Relaxed structures from a DFT study of In on Al's site near the interface of amorphous Al2O3 on amorphous In3GaZn2O8

They can include metastable forms and reference structures, such as a clean host or a free molecule. Learned potentials proposed many of the starting structures, and made any amorphous part.

A periodic cell (Al51Ga10In31O158Zn20), relaxed in r2SCAN:
270
Lattice="11 0 0 0 11 0 0 0 26.1985" pbc="T T T"
O 0.383 10.157 0.214
In 8.302 3.527 0.312
O 7.547 9.467 0.252
In 2.539 3.75 0.594
O 5.572 7.124 0.59
Zn 6.914 0.216 0.838
Zn 3.583 0.367 0.764
Ga 5.739 5.239 1.046
O 9.272 5.2 0.982
O 5.971 3.19 1.14
In 3.5 7.458 1.11
In 9.413 9.174 1.111
O 1.357 7.796 1.192
O 3.857 5.211 1.407
In 0.117 6.09 1.423
Zn 0.036 2.493 1.589
O 9.171 2.272 1.696
O 3.292 9.704 1.733
O 3.294 2.06 1.902
Zn 1.355 9.772 1.966
O 1.051 4.01 2.273
O 9.428 7.524 2.417
O 5.834 0.119 2.452
O 0.853 0.848 2.549
O 8.835 10.575 2.572
O 6.536 5.628 2.749
Zn 8.463 5.743 2.668
In 5.328 2.139 2.787
O 3.957 7.269 3.171
Zn 4.089 5.178 3.402
Ga 10.325 0.154 3.485
Ga 2.332 1.585 3.457
Zn 8.843 2.761 3.513
O 0.564 6.545 3.617
O 0.224 9.489 3.623
In 4.285 9.488 3.568
O 7.149 1.986 3.944
O 9.426 4.533 3.999
Ga 10.176 7.759 4.121
O 4.687 3.528 4.204
O 6.148 8.932 4.21
In 7.251 10.716 4.157
O 3.51 0.39 4.276
In 0.63 4.459 4.303
Zn 2.315 7.143 4.278
O 10.022 1.54 4.604
In 6.393 6.89 4.557
O 2.644 5.311 4.824
O 1.757 2.605 4.881
O 8.521 7.146 5.019
O 2.94 8.737 5.214
Zn 1.171 9.518 5.353
In 6.287 2.887 5.629
O 8.815 10.181 5.579
O 6.825 5.004 5.681
O 10.837 8.125 5.892
Zn 4.262 0.522 6.049
O 6.296 0.505 5.972
In 8.937 5.018 6.04
In 3.121 3.906 6.189
O 0.09 4.856 6.298
O 5.146 6.949 6.277
In 9.135 1.061 6.463
Zn 1.155 1.598 6.489
O 4.487 2.392 6.623
O 8.111 2.963 6.744
In 8.858 8.425 6.837
O 1.213 10.669 6.854
Zn 0.373 6.583 7.047
In 3.861 8.27 7.12
Zn 5.832 5.482 7.315
O 10.604 1.959 7.511
O 9.346 6.442 7.643
O 4.263 10.322 7.628
O 2.093 2.847 7.721
O 1.769 7.764 7.869
O 7.126 8.767 7.96
In 6.393 10.777 7.983
O 4.138 4.733 8.079
Ga 0.923 9.482 8.198
O 8.323 0.555 8.372
In 3.944 2.554 8.71
O 10.159 9.156 8.744
In 7.754 2.77 8.839
O 5.904 1.713 8.894
O 6.805 4.811 8.909
In 0.368 3.016 9.076
Zn 8.617 5.587 9.22
O 4.327 8.042 9.24
O 9.437 3.85 9.683
Zn 2.252 7.478 9.818
O 1.771 9.657 9.843
In 6.517 8.163 9.857
In 3.903 10.125 9.875
O 3.193 1.101 10.049
In 4.794 5.197 10.053
In 9.237 0.056 10.155
O 6.035 10.201 10.238
O 8.469 7.212 10.339
Ga 10.142 8.023 10.269
O 10.799 1.356 10.367
O 1.813 3.709 10.394
O 0.496 6.857 10.596
Zn 1.417 0.415 10.707
O 4.591 3.252 10.72
Zn 5.93 1.656 10.877
O 7.923 1.664 10.856
O 3.173 6.288 11.077
O 5.99 6.518 11.119
O 9.858 9.476 11.466
Ga 2.954 2.678 11.574
In 9.262 2.939 11.787
In 1.408 5.251 11.86
O 3.725 9.519 11.995
Zn 7.849 6.366 12.05
In 4.474 7.477 12.289
O 1.982 1.268 12.367
O 10.882 3.903 12.488
O 7.987 4.525 12.497
O 5.201 1.241 12.605
O 6.206 8.557 12.739
Zn 5.604 10.37 12.663
O 2.859 3.999 12.881
O 9.917 1.288 13.201
Ga 9.955 8.824 13.208
O 8.694 7.485 13.414
O 0.661 8.262 13.629
In 2.457 9.433 13.627
Ga 0.721 1.35 13.683
Ga 5.703 2.313 13.982
O 5.656 4.152 14.033
O 3.394 7.462 14.01
O 0.952 5.55 14.099
Al 10.947 4.134 14.222
Al 7.545 4.285 14.194
O 7.533 2.473 14.343
Zn 3.799 4.733 14.28
O 6.718 10.578 14.47
In 7.18 8.454 14.572
O 1.278 10.85 14.584
In 8.634 0.744 14.745
O 9.464 9.775 14.724
O 0.702 2.711 14.91
Al 0.753 7.043 14.917
O 9.379 4.476 14.955
O 7.289 5.75 15.327
O 4.979 1.833 15.637
O 3.153 9.412 15.677
O 10.199 7.227 15.806
O 4.04 5.781 15.926
Al 8.988 5.925 15.928
Al 3.643 7.638 15.872
O 5.633 7.706 15.94
O 1.904 6.938 16.216
In 5.976 0.206 16.334
O 2.887 3.59 16.324
Al 9.795 8.94 16.281
Al 1.855 10.501 16.269
Al 5.777 5.873 16.372
O 8.092 8.507 16.618
O 8.019 0.442 16.744
Al 1.221 2.637 16.67
Al 2.257 5.229 16.71
O 2.123 1.122 16.862
Al 4.452 2.991 16.895
O 0.318 9.665 16.923
O 0.554 4.385 17.005
O 5.756 4.199 17.181
O 10.578 2.023 17.329
Al 9.83 3.623 17.529
O 8.893 5.182 17.521
Al 6.578 8.254 17.52
O 5.467 9.714 17.538
O 8.076 2.919 17.886
O 3.818 7.697 17.882
O 6.629 6.415 17.971
Al 7.28 4.482 18.113
O 2.608 10.219 18.186
Al 8.042 1.237 18.311
O 4.317 1.977 18.32
Al 4.046 9.318 18.439
O 2.496 5.318 18.46
Al 2.596 1.126 18.672
Al 0.84 9.624 18.66
O 1.581 2.658 18.784
Al 2.685 6.948 18.999
O 6.548 0.59 19.101
Al 1.117 4.395 19.204
O 1.35 8.04 19.232
Al 10.909 1.852 19.262
O 10.262 3.59 19.32
O 6.884 8.537 19.279
O 10.166 9.124 19.302
O 9.331 0.899 19.448
O 0.845 0.241 19.481
O 0.067 5.815 19.548
Al 7.234 6.812 19.724
Al 5.147 1.542 19.868
O 7.516 4.791 19.881
Al 10.677 7.494 19.983
Al 9.464 5.093 20.07
O 8.937 6.851 20.115
O 4.546 9.342 20.19
O 3.449 0.883 20.309
Al 6.414 9.984 20.291
Al 9.47 10.374 20.297
O 3.445 6.789 20.578
O 5.923 2.857 20.901
O 1.856 4.35 20.939
O 5.931 6.412 20.884
O 7.978 10.203 21.117
O 0.475 1.939 21.169
Al 6.118 4.662 21.305
Al 4.83 7.779 21.343
Al 0.937 0.248 21.385
O 5.61 0.377 21.355
Al 3.814 10.525 21.475
O 2.092 9.913 21.563
Al 2.963 5.517 21.686
O 0.171 7.476 21.692
O 10.437 10.423 21.74
O 9.784 4.722 21.778
O 6.179 8.775 22.009
Al 1.366 3.088 22.076
Al 6.456 1.72 22.235
O 4.378 4.565 22.203
Al 1.721 8.205 22.429
Al 0.178 5.792 22.602
O 3.62 8.321 22.606
O 8.139 2.171 22.692
Al 7.584 9.511 22.685
O 7.168 4.794 22.815
O 1.945 6.353 22.842
O 2.78 2.38 22.943
Al 8.73 3.896 22.924
O 0.714 4.072 23.33
O 3.99 10.933 23.294
Al 10.503 10.043 23.447
O 0.966 0.471 23.456
Al 4.132 3.375 23.493
O 9.035 8.893 23.491
O 7.045 10.996 23.641
O 5.583 2.362 23.659
Al 2.624 0.858 23.86
O 0.788 8.859 23.899
O 10.157 5.979 24.03
O 5.034 6.449 24.02
Al 8.358 1.241 24.238
Al 6.565 5.742 24.219
Al 4.13 7.887 24.224
Al 5.39 10.767 24.374
Al 9.316 7.405 24.489
O 9.8 0.311 24.596
O 9.303 3.51 24.569
O 7.591 7.09 24.825
O 5.369 9.07 24.838
Al 10.993 4.112 24.922
O 4.004 3.389 25.269
Al 0.499 0.728 25.364
O 2.818 8.048 25.369
O 2.332 0.732 25.552
Al 5.672 2.586 25.59
O 6.573 4.584 25.558
O 7.435 1.771 25.651
Al 1.03 8.476 25.663
O 5.172 0.755 25.835
O 0.409 2.476 25.829
Al 6.557 8.18 25.819
O 10.265 7.872 25.887
O 1.063 5.059 25.987

A periodic cell (Al51Ga10In31O158Zn20), relaxed in r2SCAN:
270
Lattice="11 0 0 0 11 0 0 0 26.1985" pbc="T T T"
O 7.56 9.476 0.244
O 0.359 10.089 0.216
In 8.278 3.521 0.366
In 2.57 3.741 0.627
O 5.571 7.161 0.627
Zn 6.956 0.233 0.821
Zn 3.624 0.331 0.767
O 9.248 5.181 1.017
Ga 5.75 5.267 1.039
O 6 3.194 1.143
In 3.49 7.452 1.102
In 9.416 9.124 1.079
O 1.337 7.747 1.165
O 3.871 5.213 1.412
In 0.102 6.048 1.406
Zn 0.058 2.432 1.615
O 9.191 2.242 1.707
O 3.287 9.675 1.74
O 3.307 2.031 1.907
Zn 1.351 9.729 1.96
O 1.06 3.974 2.269
O 5.854 0.107 2.433
O 9.439 7.5 2.404
O 0.868 0.801 2.565
O 8.848 10.527 2.573
Zn 8.461 5.728 2.709
In 5.348 2.123 2.776
O 6.529 5.623 2.76
O 3.944 7.255 3.171
Zn 4.117 5.169 3.413
Ga 10.328 0.109 3.494
Ga 2.35 1.55 3.465
Zn 8.864 2.719 3.529
O 0.563 6.511 3.608
O 0.235 9.447 3.624
In 4.28 9.455 3.574
O 7.159 1.959 3.95
O 9.431 4.496 4.013
Ga 10.184 7.734 4.113
O 4.698 3.503 4.197
O 6.143 8.923 4.23
In 7.258 10.697 4.152
O 3.53 0.36 4.284
In 0.638 4.435 4.301
Zn 2.307 7.114 4.276
O 10.025 1.49 4.621
In 6.399 6.877 4.566
O 2.652 5.282 4.821
O 1.76 2.577 4.88
O 8.527 7.119 5.005
O 2.926 8.711 5.218
Zn 1.164 9.495 5.363
In 6.285 2.872 5.625
O 8.81 10.155 5.593
O 6.833 4.985 5.687
O 10.831 8.094 5.891
Zn 4.29 0.502 6.05
O 6.324 0.494 6
In 8.943 4.973 6.054
In 3.104 3.882 6.202
O 0.1 4.837 6.297
O 5.137 6.913 6.265
In 9.117 1.029 6.488
Zn 1.13 1.588 6.49
O 4.489 2.374 6.627
O 8.088 2.938 6.766
In 8.854 8.393 6.836
O 1.148 10.658 6.855
Zn 0.368 6.558 7.052
In 3.848 8.229 7.108
Zn 5.824 5.454 7.314
O 10.57 2.023 7.471
O 4.271 10.286 7.617
O 2.085 2.815 7.735
O 9.329 6.403 7.651
O 1.753 7.744 7.866
O 7.122 8.748 7.957
In 6.399 10.762 8.014
O 4.118 4.712 8.071
Ga 0.878 9.452 8.187
O 8.324 0.55 8.428
In 3.944 2.525 8.708
O 10.124 9.103 8.728
In 7.734 2.753 8.859
O 6.766 4.809 8.935
O 5.896 1.69 8.957
In 0.336 2.994 9.083
Zn 8.591 5.563 9.234
O 4.331 7.979 9.204
O 9.396 3.829 9.729
Zn 2.193 7.487 9.829
In 6.491 8.097 9.828
O 1.745 9.626 9.819
In 3.873 10.085 9.82
O 3.193 1.066 10.022
In 4.723 5.232 10.04
In 9.195 0.071 10.248
O 10.81 1.304 10.326
Ga 10.081 8.006 10.263
O 6.005 10.123 10.251
O 1.729 3.73 10.415
O 8.422 7.165 10.376
O 0.442 6.858 10.604
Zn 1.43 0.393 10.69
O 4.533 3.276 10.718
O 7.89 1.686 10.926
Zn 5.898 1.799 10.964
O 3.127 6.308 11.071
O 5.942 6.509 11.171
O 9.776 9.431 11.485
Ga 2.896 2.719 11.567
In 9.198 2.996 11.856
In 1.359 5.299 11.888
O 3.652 9.477 11.935
Zn 7.782 6.377 12.128
O 1.995 1.269 12.341
In 4.438 7.463 12.328
Zn 5.526 10.342 12.412
O 5.221 1.175 12.645
O 10.762 4.035 12.553
O 7.888 4.532 12.613
O 6.157 8.619 12.785
O 2.791 4.028 12.857
O 9.963 1.321 13.153
Ga 9.915 8.726 13.221
O 8.593 7.461 13.511
O 0.645 8.266 13.627
In 2.437 9.453 13.633
Ga 0.753 1.383 13.669
O 3.355 7.506 14.016
O 5.504 3.795 14.136
O 0.977 5.613 14.104
Ga 5.798 1.896 14.221
Al 7.24 4.181 14.201
Al 10.987 4.2 14.28
O 7.608 2.446 14.406
Zn 3.712 4.433 14.398
In 7.1 8.661 14.61
O 1.272 10.891 14.59
In 8.695 0.703 14.669
O 9.434 9.74 14.684
O 6.73 10.797 14.695
O 0.833 2.776 14.854
Al 0.766 7.084 14.965
O 9.633 4.497 15.363
O 7.259 5.569 15.36
O 3.079 9.392 15.684
O 10.213 7.306 15.833
O 5.122 1.684 15.927
O 4.026 5.755 15.9
Al 3.646 7.645 15.86
O 5.628 7.627 15.871
Al 8.918 6.065 15.966
O 2.962 3.563 16.298
O 1.921 6.941 16.253
Al 9.748 9.028 16.314
Al 1.849 10.52 16.28
Al 5.745 5.831 16.391
Al 1.277 2.656 16.631
O 8.068 8.39 16.582
Al 2.37 5.253 16.72
O 8.476 0.198 16.767
In 6.354 0.351 16.902
O 2.095 1.134 16.902
O 0.295 9.746 16.948
O 10.507 2.132 17.042
Al 4.484 2.949 16.988
O 0.708 4.404 17.051
Al 9.911 3.877 17.211
O 5.737 4.184 17.244
O 5.44 9.625 17.363
Al 6.524 8.197 17.485
O 8.144 2.953 17.575
O 8.893 5.339 17.614
Al 9.036 1.483 17.771
O 3.829 7.706 17.872
O 6.582 6.406 17.958
Al 7.317 4.441 18.078
O 2.623 10.243 18.21
Al 4.08 9.342 18.393
O 4.204 2.076 18.465
O 2.576 5.328 18.476
Al 2.57 1.129 18.735
Al 0.855 9.669 18.684
O 1.531 2.66 18.806
O 6.278 0.466 19.039
Al 2.688 6.981 18.992
Al 1.129 4.444 19.123
O 10.259 3.609 19.165
O 1.34 8.065 19.215
O 6.858 8.537 19.238
O 10.165 9.18 19.298
O 9.454 1.013 19.397
O 0.883 0.288 19.544
O 0.082 5.848 19.485
Al 10.999 1.982 19.551
Al 7.225 6.816 19.689
O 7.517 4.751 19.843
Al 5.094 1.543 19.939
Al 9.462 5.098 19.944
Al 10.659 7.519 19.95
O 8.929 6.857 20.078
O 4.532 9.342 20.172
Al 6.383 10.013 20.225
Al 9.467 10.463 20.252
O 3.382 0.891 20.411
O 3.433 6.816 20.58
O 5.921 2.854 20.939
O 1.847 4.367 20.93
O 5.937 6.407 20.864
O 7.96 10.278 21.039
O 0.492 1.962 21.286
Al 6.147 4.654 21.291
Al 4.844 7.79 21.313
O 5.607 0.39 21.378
Al 0.978 0.239 21.454
Al 3.816 10.496 21.492
O 9.84 4.677 21.641
O 2.085 9.862 21.567
Al 2.958 5.538 21.677
O 0.149 7.49 21.662
O 10.414 10.486 21.727
O 6.19 8.792 21.987
Al 1.407 3.144 22.118
O 4.375 4.597 22.214
Al 6.509 1.716 22.267
Al 1.711 8.193 22.406
Al 0.115 5.796 22.538
O 3.635 8.307 22.601
Al 7.573 9.6 22.623
O 8.176 2.281 22.679
O 7.186 4.854 22.816
O 1.894 6.346 22.829
Al 8.812 4.063 22.949
O 2.785 2.431 23.015
O 0.658 4.084 23.349
O 4.002 10.937 23.299
O 1.02 0.455 23.439
Al 10.461 10.031 23.416
Al 4.164 3.416 23.514
O 8.992 8.925 23.451
O 7.063 0.087 23.589
O 5.605 2.394 23.68
O 9.857 5.924 23.805
Al 2.662 0.873 23.882
O 0.753 8.85 23.876
O 5 6.441 24.092
Al 8.489 1.435 24.24
Al 6.554 5.767 24.221
Al 4.133 7.909 24.223
Al 9.245 7.411 24.415
Al 5.428 10.799 24.351
O 9.833 0.327 24.573
O 9.335 3.384 24.59
O 7.548 7.125 24.835
O 5.367 9.101 24.835
Al 0.053 3.889 24.964
O 4.019 3.392 25.297
Al 0.531 0.629 25.356
O 2.805 8.046 25.358
O 2.353 0.635 25.561
Al 5.69 2.581 25.59
O 6.594 4.612 25.57
Al 1.011 8.43 25.631
O 7.459 1.78 25.657
O 5.192 0.762 25.832
O 10.252 7.794 25.81
Al 6.538 8.209 25.827
O 0.461 2.359 25.858
O 1.019 4.974 25.976

A periodic cell (Al51Ga10In31O158Zn20), relaxed in HSE06:
270
Lattice="11 0 0 0 11 0 0 0 26.1985" pbc="T T T"
O 7.539 9.459 0.249
O 0.331 10.052 0.214
In 8.24 3.516 0.406
O 5.528 7.173 0.613
In 2.582 3.742 0.66
Zn 6.935 0.221 0.809
Zn 3.609 0.328 0.78
O 9.245 5.162 1.024
Ga 5.74 5.291 1.046
O 5.994 3.188 1.14
In 3.463 7.456 1.109
In 9.382 9.085 1.087
O 1.309 7.702 1.151
O 3.869 5.214 1.415
In 0.103 5.999 1.43
Zn 0.059 2.409 1.622
O 9.188 2.253 1.714
O 3.271 9.663 1.754
O 3.3 2.03 1.917
Zn 1.334 9.708 1.958
O 1.051 3.969 2.28
O 5.857 0.127 2.428
O 9.46 7.483 2.408
O 0.868 0.787 2.573
O 8.857 10.499 2.576
O 6.53 5.663 2.749
Zn 8.468 5.722 2.723
In 5.358 2.124 2.776
O 3.919 7.256 3.158
Zn 4.129 5.171 3.42
Ga 10.327 0.083 3.5
Ga 2.349 1.534 3.476
Zn 8.878 2.709 3.546
O 0.57 6.496 3.616
O 0.247 9.435 3.634
In 4.26 9.437 3.587
O 7.164 1.959 3.947
O 9.443 4.494 4.023
Ga 10.2 7.728 4.117
O 4.734 3.505 4.177
O 6.14 8.929 4.185
In 7.257 10.699 4.154
O 3.525 0.342 4.285
In 0.65 4.429 4.318
Zn 2.316 7.096 4.3
O 10.041 1.474 4.612
In 6.43 6.904 4.578
O 2.668 5.264 4.83
O 1.773 2.576 4.882
O 8.538 7.14 5
O 2.94 8.695 5.229
Zn 1.181 9.482 5.386
In 6.311 2.886 5.613
O 8.815 10.17 5.591
O 6.854 4.999 5.671
O 10.832 8.101 5.893
Zn 4.322 0.512 6.042
O 6.342 0.494 5.984
In 8.958 4.988 6.054
In 3.121 3.886 6.214
O 0.106 4.86 6.29
O 5.175 6.956 6.268
In 9.155 1.046 6.479
Zn 1.164 1.591 6.519
O 4.516 2.396 6.602
O 8.12 2.95 6.734
In 8.871 8.412 6.839
O 1.172 10.659 6.864
Zn 0.367 6.581 7.068
In 3.889 8.261 7.123
Zn 5.86 5.48 7.304
O 10.601 2.02 7.495
O 9.341 6.425 7.634
O 4.315 10.293 7.596
O 2.122 2.833 7.739
O 1.782 7.771 7.859
O 7.174 8.754 7.986
In 6.437 10.763 7.992
O 4.163 4.723 8.06
Ga 0.929 9.477 8.219
O 8.357 0.559 8.388
In 3.998 2.539 8.69
In 7.781 2.786 8.83
O 10.178 9.155 8.779
O 5.954 1.724 8.898
O 6.824 4.814 8.897
In 0.37 3.019 9.091
Zn 8.62 5.607 9.243
O 4.365 8.044 9.221
O 9.441 3.855 9.686
Zn 2.252 7.531 9.812
O 1.817 9.656 9.834
In 3.952 10.107 9.85
In 6.545 8.168 9.89
O 3.27 1.06 9.955
In 4.786 5.223 10.024
In 9.268 0.104 10.175
O 6.062 10.201 10.184
O 10.874 1.332 10.34
Ga 10.129 8.078 10.334
O 1.796 3.79 10.373
O 8.484 7.216 10.393
O 0.5 6.933 10.616
Zn 1.525 0.458 10.657
O 4.583 3.277 10.686
Zn 5.953 1.65 10.881
O 7.97 1.702 10.859
O 3.181 6.338 11.041
O 5.981 6.504 11.101
O 9.819 9.537 11.509
Ga 2.959 2.839 11.558
In 9.228 2.998 11.83
In 1.387 5.357 11.829
O 3.719 9.55 12.012
Zn 7.836 6.438 12.137
O 2.09 1.373 12.294
In 4.462 7.495 12.272
O 10.852 4.01 12.41
O 5.326 1.263 12.631
O 7.989 4.574 12.588
O 6.225 8.521 12.661
Zn 5.546 10.354 12.734
O 2.875 4.162 12.837
O 10.017 1.46 13.297
Ga 9.899 8.998 13.299
O 8.681 7.606 13.496
Ga 0.842 1.48 13.598
O 0.612 8.421 13.725
In 2.463 9.465 13.661
O 0.845 5.718 13.982
O 3.415 7.535 14.011
Ga 5.845 2.2 14.086
O 5.694 4.045 14.107
Al 10.94 4.251 14.133
Al 7.547 4.274 14.269
Zn 3.86 4.631 14.312
O 7.649 2.469 14.502
O 6.422 10.454 14.532
In 7.089 8.492 14.577
O 1.354 10.99 14.559
O 0.919 2.922 14.733
O 9.432 9.974 14.806
Al 0.701 7.127 14.936
O 9.429 4.54 15.008
In 9.147 1.134 15.186
O 7.275 5.739 15.371
O 5.046 1.801 15.735
O 3.045 9.397 15.732
O 4.025 5.777 15.92
O 10.17 7.306 15.862
Al 3.608 7.641 15.87
Al 8.966 5.996 15.961
O 5.591 7.692 15.967
O 1.88 6.893 16.195
O 2.92 3.578 16.324
Al 9.716 9.026 16.303
Al 1.794 10.546 16.268
In 6.067 0.169 16.384
Al 5.752 5.877 16.396
Al 1.204 2.676 16.494
O 8.033 8.509 16.617
O 10.386 2.111 16.682
Al 2.315 5.227 16.715
O 8.071 0.394 16.854
O 2.024 1.164 16.891
Al 4.464 2.969 16.939
O 0.26 9.748 16.945
O 0.599 4.343 17.069
O 5.724 4.211 17.217
Al 9.788 3.613 17.415
O 8.884 5.186 17.536
Al 6.529 8.251 17.536
O 5.426 9.712 17.574
O 8.039 2.918 17.848
O 3.757 7.708 17.885
O 6.607 6.414 17.984
Al 7.257 4.489 18.113
O 2.552 10.273 18.225
Al 7.992 1.267 18.376
O 4.23 2.027 18.397
Al 3.982 9.334 18.429
O 2.505 5.304 18.469
Al 2.545 1.154 18.698
Al 0.796 9.647 18.681
O 1.433 2.589 18.849
Al 2.639 6.945 19
O 6.489 0.635 19.102
Al 1.072 4.381 19.106
O 10.204 3.519 19.211
O 1.297 8.036 19.199
O 6.839 8.526 19.295
O 10.122 9.119 19.295
O 9.339 0.942 19.452
O 0.027 5.785 19.477
O 0.762 0.217 19.599
Al 10.901 1.877 19.582
Al 7.197 6.805 19.733
Al 5.093 1.568 19.929
O 7.48 4.779 19.876
Al 10.635 7.47 19.94
Al 9.423 5.064 19.979
O 8.909 6.824 20.074
O 4.49 9.348 20.184
Al 6.361 9.987 20.28
Al 9.469 10.384 20.291
O 3.375 0.907 20.359
O 3.392 6.792 20.582
O 1.807 4.338 20.933
O 5.895 6.406 20.897
O 5.901 2.856 20.962
O 7.947 10.237 21.068
O 5.572 0.389 21.343
O 0.434 1.915 21.316
Al 6.106 4.654 21.338
Al 4.793 7.784 21.329
Al 0.922 0.198 21.497
Al 3.784 10.53 21.471
O 0.132 7.452 21.65
O 2.074 9.862 21.579
O 9.821 4.646 21.651
Al 2.913 5.514 21.683
O 10.385 10.412 21.772
O 6.138 8.811 21.981
Al 1.353 3.118 22.117
O 4.332 4.581 22.229
Al 6.494 1.695 22.3
Al 1.678 8.171 22.415
Al 0.084 5.771 22.542
O 3.584 8.267 22.613
O 8.148 2.309 22.703
Al 7.526 9.596 22.653
O 7.154 4.863 22.842
O 1.851 6.316 22.837
O 2.737 2.416 23.024
Al 8.8 4.118 22.997
O 3.975 10.943 23.276
O 0.613 4.061 23.358
O 0.991 0.422 23.459
Al 4.122 3.395 23.526
O 8.934 8.906 23.48
Al 10.408 9.993 23.46
O 6.997 0.097 23.555
O 5.565 2.387 23.686
O 9.769 5.893 23.77
Al 2.63 0.854 23.887
O 0.711 8.813 23.879
O 4.966 6.438 24.096
Al 6.512 5.766 24.244
Al 4.1 7.901 24.235
Al 8.533 1.523 24.267
Al 5.39 10.805 24.341
Al 9.199 7.385 24.423
O 9.803 0.322 24.58
O 9.326 3.357 24.615
O 7.506 7.121 24.845
O 5.34 9.104 24.82
Al 0.059 3.821 24.986
O 3.994 3.376 25.307
Al 0.517 0.584 25.364
O 2.776 8.041 25.366
O 2.338 0.589 25.56
Al 5.669 2.57 25.593
O 6.577 4.625 25.593
Al 0.976 8.399 25.637
O 7.441 1.787 25.651
O 5.173 0.754 25.827
O 10.216 7.775 25.798
Al 6.501 8.215 25.823
O 0.442 2.302 25.864
O 1.008 4.916 25.991
